DFT results

Calculations on Si: silicon with 3 O and 1 H added, in charge state +1, structure 3db565 with r2SCAN yield an energy referenced to the starting point of -0.42 eV.